Calculated properties

With HSE06, we obtain for P replacing O (site 3 of 3) in SiO2 (Ama2, #40) (site fraction 1/24) a mean dopant-site bond length (CN = 2) of 2.209 angstrom and a relative change in volume per atom of 1.205 %.